First-principles data

[optB88-vdW//rev-vdW-DF2] the reaction Ru(C6H6)(tmm)* → Ru(cyclo[CCHCHCHCHCH])(tmm)* + H* on Ru(0001) precovered with 10.1 O per nm², 1.59 nm² cell, tmm: trimethylenemethane (remark: the same calculation in rev-vdW-DF2 missed its lab check on clean surfaces' barriers): reaction barrier measured from the adsorbed reactant = 1.01 eV, transition-state energy relative to that on the clean surface, both referenced to the gas phase = 0.66 eV
[r2SCAN+rVV10] beryllium- and hafnium-codoped wurtzite AlN, with 12.5% and 12.5% of cation sites occupied, respectively, zero pressure, single Al36Be6Hf6N48 SQS realization, uniform (no nucleation or domain walls) switching through the layered hexagonal structure: mean anion displacement relative to the cations = 1.087 Å, effective charge per anion over the polarization reversal path = -2.95 e
[transition-state theory on ωB97M-V//r2SCAN+rVV10 with a CCSD(T) cluster correction] Si0.5Ge0.5(100) bearing OH at every dimer Si and H at every dimer Ge, on alternate sides of the dimer row, reaction O-H* + AlMe3 → O-AlMe2* + CH4 (first ligand exchange), in-plane supercell area 1.22 nm² (remark: r2SCAN+rVV10 missed its lab check on barriers; one random arrangement of the alloy): log10(rate/s⁻¹) per free site from the gas at 1 Torr, 400 °C = 4.1, log10 k_ads→TS (k in s⁻¹) at 100 °C = 4.1, log10 k_ads→TS (k in s⁻¹) at 200 °C = 6.1, log10 k_ads→TS (k in s⁻¹) at 300 °C = 7.3, log10 k_ads→TS (k in s⁻¹) at 400 °C = 8.2
[optB88-vdW//rev-vdW-DF2] step Ir(acac)(CO)2* → Ir(CH3C(O)CC(CH3)O)(CO)2* + H* on the (111) surface of iridium precovered with 5.6 NH species per square nanometre, 1.61 nm² cell, acac: acetylacetonate (remark: the same calculation in rev-vdW-DF2 missed its lab check on clean surfaces' barriers; the layer has a lower arrangement that the search missed; the barrier may be far too high, as the path may not begin at the reactant's lowest pose; the layer rearranges into a higher form than its reference, and a lower one may exist; the search may have missed a lower arrangement of the layer): reaction barrier measured from the adsorbed reactant = 1.48 eV, ETS relative to the gas-phase reactant = -0.98 eV
[r2SCAN] amorphous In-Ga-Zn-O (In:Ga:Zn = 1:3:6), O atom (bonded to 2 Ga and 1 Zn; 2.80 Å from the defect) at an O vacancy holding one H (charge -1; as H on metal; the missing O was bonded to 1 Ga and 3 Zn; nearest metals Zn at 1.7 Å, Ga at 1.8 Å, Zn at 2.1 Å, Zn at 2.1 Å and Ga at 3.4 Å) (remark: not checked against measurements; a learned potential made the glass; it may ionize in a larger cell; metals trap two of the electrons, and in HSE06 such forms are almost never as stable as charge +1; without the cell's charged background, about 0.2 eV higher per unit of positive charge; with the core hole its sign may differ): O 1s BE shift (initial state only) vs. mean O BE of the defect-free film = 0.30 eV, O 1s binding energy shift in the initial-state approximation, relative to the same atom without the defect = 0.06 eV
[HSE06 on r2SCAN+rVV10 geometries] vacancy-compensated ZrO2:Al (space group Pca21, 6.25 at.% Al on a cation basis, 1.56% of O sites empty, dopants filling neighboring cation planes ⊥ c in turn), Pbcm-mediated uniform switching, O displaced through the metal planes, Zr30Al2O63 supercell, no external stress (remark: not checked against measurements): polarization reversal barrier = 135.1 meV per formula unit
[HSE06] Fe on W's site beside O on Se's site in free-standing monolayer 2H-WSe2 (remark: such sites, shapes and spins missed their lab check): nearest-neighbour O–W distance in charge state 0 = 2.01 Å, O Bader charge, charge state 0 = -1.17 e, nearest-neighbour Fe–O distance in charge state -1 = 2.10 Å, Fe Bader charge, charge state -1 = 1.13 e, nearest-neighbour O–W distance in charge state -1 = 2.00 Å, O Bader charge, charge state -1 = -1.17 e
[PBEsol ΔSCF on r2SCAN+rVV10 geometries] SiO2(101) (α-cristobalite, single SiOH: 4.9 nm⁻²), surface O atom (bonded to Si, and to V of the adsorbate; 0.3 Å below the adsorbate-free surface's top heavy atom) beside the adsorbed product of the step O-H* + VO(OiPr)3 → O-V(OH)(OiPr)3*, 0.61 nm⁻² coverage (remark: its lab check passed, but had no case like this; the product may have lower forms): BE(O 1s) relative to E_vac of the surface prior to adsorption (single-line experimental calibration) = 536.68 eV, O 1s relative binding energy (substrate line set to zero) = -1.27 eV
[r2SCAN ΔSCF on r2SCAN+rVV10 geometries] (001)-oriented anatase TiO2 after surface hydroxylation (4.7 × 10¹⁴ terminal OH groups/cm²), surface Ti atom (bonded to 4 O, and to 2 F of the adsorbate; 1.6 Å below the adsorbate-free surface's top heavy atom) beside reacted NF3 (split into NO (with O from the slab, with no bond to the surface) and 3 × F (on Ti)), 0.78 nm⁻² coverage (remark: its lab check passed, but had no case like this; the real surface's full reconstruction is left out; other products may be lower; less sure for a transition metal in a compound): Ti 2p3/2 relative binding energy (substrate line set to zero) = 0.16 eV, Ti 2p3/2 CLS in the initial-state approximation, relative to the substrate peak = -0.17 eV, ΔBE_final(Ti 2p3/2) vs. substrate peak = 0.33 eV
[r2SCAN on HSE06 geometries] aluminium nitride, Ga–Y defect pair (Ga(Al)–Y(Al)), charge +1, spin 1/2, about C1 symmetry, nucleus: Ga with 4 N at 1.90 to 1.97 Å, part of the defect, 1.97 Å from the atom with the most spin (remark: the isotropic part lacks core polarization; in a test radical the isotropic part was over 25% off the all-electron value): A_iso(⁶⁹Ga) = -84.3 MHz, Ga-69 dipolar hyperfine constant A_dip (A∥ = A_iso + 2A_dip) = 3.53 MHz
[r2SCAN] diamond (carbon), B-vacancy complex (B(C)–V(C)), spin magnetic moments of 0 and 1 μB in charge states +1 and 0, respectively (remark: such values missed their lab check): emission linewidth at 0 K for electron capture by the +1 charge state = 0.22 eV, PL FWHM (0 K, hole capture, initial charge 0) = 0.22 eV
[HSE06] gallium(III) nitride, Ca–Fe defect pair (Ca(Ga)–Fe(Ga)), charge 0, spin 2, about Cs symmetry, nucleus: Ga with 4 N at 1.94 to 1.98 Å, 3.17 Å from the atom with the most spin: ⁶⁹Ga quadrupole coupling constant = 9.85 MHz, quadrupole asymmetry parameter = 0.19, ∫(ρ↑ − ρ↓) dV over the atom's Voronoi cell = 0.010 electrons, s-orbital spin population in the atom's PAW sphere = 0.002 electrons, atomic p spin population ρp (PAW sphere) = 0.005 electrons, integrated d spin density inside the atomic PAW sphere = 0.003 electrons
[dielectric-dependent r2SCAN hybrid on r2SCAN geometries] indium(III) phosphide (F-43m, #216), substitutional Al on the In site at the P-core 90° Shockley partial, Burgers vector 1/6⟨112⟩, line along ⟨110⟩, glide plane (111), core structure: glide set, with the double-period reconstruction, one defect per 16.7 Å of line (remark: the same calculation in r2SCAN missed its lab check in Si): segregation energy to the dislocation for charge state 0, sign chosen so that positive means attraction = 0.19 eV
[LAK on r2SCAN geometries] amorphous ternary oxide containing gallium and zinc in a mole ratio of 1 to 1, O atom (bonded to 1 Ga and 3 Zn; 3.48 Å from the defect) at interstitial H (charge -1; as H on metal; nearest metals Zn at 1.6 Å, Zn at 2.0 Å, Zn at 3.2 Å, Ga at 3.2 Å and Zn at 3.5 Å) (remark: such values missed their lab check; a learned potential made the glass; usually not the lowest form at this charge): ¹⁷O C_Q = -2.26 MHz
[r2SCAN] hexagonal lanthanum(III) oxide, N–Si defect pair (N(O)–Si(La)), O site (4 × La, 2.37–2.45 Å), q = 0 (remark: such values missed their lab check): O 1s binding energy shift relative to defect-free bulk in the initial-state approximation (single atom 2.1 Å from the defect centre) = 0.55 eV, initial-state EB(defective) − EB(pristine) for O 1s, averaged over 2 atoms 2.2 Å from the defect center = 0.35 eV, initial-state EB(defective) − EB(pristine) for O 1s, averaged over 2 atoms 3.4 Å from the defect center = -0.37 eV, O 1s binding energy shift relative to defect-free bulk in the initial-state approximation (single atom 3.5 Å from the defect centre) = 0.04 eV, O 1s binding energy shift relative to defect-free bulk in the initial-state approximation (single atom 3.6 Å from the defect centre) = 0.04 eV, O 1s binding energy shift relative to defect-free bulk in the initial-state approximation (single atom 4.1 Å from the defect centre) = 0.02 eV
[r2SCAN molecular dynamics] (0001) surface of 4H-SiC with every top-layer Si capped by a single H, recoil ejection of C from the surface, C sitting 2.10 Å below the top atom, 4-fold coordinated to substrate Si, one run after a 19.71 eV kick straight out along the normal, lateral cell area 0.98 nm², 0 K: out-of-plane kinetic energy of the carbon atom at 33.01 fs = 1.77 eV, out-of-plane kinetic energy of the carbon atom at 43.8 fs = 1.29 eV, out-of-plane kinetic energy of the carbon atom at 55.57 fs = 0.85 eV, out-of-plane kinetic energy of the carbon atom at 69.99 fs = 0.66 eV